Simulation summary

crystal, symmetry, case, functional, result
LuMgIn, P-62m, element: H, r2SCAN, average H binding energy at interstitial sites 0.18 eV/atom; volume expansion upon H insertion 2.5 %; hydrogen uptake in atoms per formula unit 1; decomposition energy after filling with hydrogen (negative if stable) 122 meV atom⁻¹
CsCl-type LaIn, -, element: H, r2SCAN, average H binding energy at interstitial sites 0.40 eV/atom; volume expansion upon H insertion 17.0 %; decomposition energy after filling with hydrogen (negative if stable) 134 meV atom⁻¹
CaMgSi, Pnma, element: H, r2SCAN, average H binding energy at interstitial sites 0.02 eV/atom; volume expansion upon H insertion 7.2 %; hydrogen uptake in atoms per formula unit 2; decomposition energy after filling with hydrogen (negative if stable) 157 meV atom⁻¹; abs(ΔV)/number of H atoms inserted 2.5 Å³
TiRhSi, Pnma, -, r2SCAN, average H binding energy at interstitial sites 0.01 eV/atom; volume expansion upon H insertion 1.3 %; hydrogen uptake in atoms per formula unit 0.5; decomposition energy after filling with hydrogen (negative if stable) 16 meV atom⁻¹; average binding energy per inserted H atom 0.01 eV
MnTiO4, P-421m, element: H, r2SCAN+U, average H binding energy at interstitial sites 1.12 eV/atom; volume expansion upon H insertion 6.0 %; hydrogen uptake in atoms per formula unit 0.5; decomposition energy after filling with hydrogen (negative if stable) 31 meV atom⁻¹; average binding energy per inserted H atom 1.12 eV
MgNi4In, F-43m, element: H, PBE, average H binding energy at interstitial sites 0.09 eV/atom; volume expansion upon H insertion 6.6 %; hydrogen uptake in atoms per formula unit 1; decomposition energy after filling with hydrogen (negative if stable) 14 meV atom⁻¹; ΔV per inserted H atom 5.3 Å³
CsCl-type LaZn, Pm3̄m, element: H, r2SCAN, average H binding energy at interstitial sites 0.39 eV/atom; volume expansion upon H insertion 17.7 %; hydrogen uptake in atoms per formula unit 2; decomposition energy after filling with hydrogen (negative if stable) 249 meV atom⁻¹
GdCo2, Fd-3m, -, r2SCAN, average H binding energy at interstitial sites 0.32 eV/atom; volume expansion upon H insertion 25.6 %; hydrogen uptake in atoms per formula unit 4; decomposition energy after filling with hydrogen (negative if stable) 167 meV atom⁻¹; average binding energy per inserted H atom 0.32 eV
ThRhSi, I4₁md, element: H, r2SCAN, average H binding energy at interstitial sites 0.39 eV/atom; volume expansion upon H insertion 1.7 %; hydrogen uptake in atoms per formula unit 0.5; decomposition energy after filling with hydrogen (negative if stable) 50 meV atom⁻¹; ΔV per inserted H atom 2.1 Å³
CaCuAl₂, Cmcm, element: H, r2SCAN, average H binding energy at interstitial sites 0.19 eV/atom; volume expansion upon H insertion 0.8 %; hydrogen uptake in atoms per formula unit 0.5; decomposition energy after filling with hydrogen (negative if stable) 53 meV atom⁻¹; abs(ΔV)/number of H atoms inserted 1.3 Å³